Computed values

compound & case & method & remark & direction-averaged optical permittivity \\
\hline
HfO$_{2}$:Y,P (6.25 and 6.25 cat%, respectively) in the monoclinic P21/c phase & stress-free, one quasi-random Hf28Y2P2O64 cell & r2SCAN+rVV10 & not checked against measurements & 4.39 \\
tetragonal P42/nmc Hf$_{0.5}$Zr$_{0.5}$O$_{2}$ with Ti substituting 12.5% of the cations & clamped to the polar phase's (111) plane at -2% biaxial strain, in its own lowest orientation, one quasi-random Hf14Zr14Ti4O64 cell & DFT-PBEsol & not checked against measurements; the tetragonal cell is distorted, and is tetragonal only on average & 5.51 \\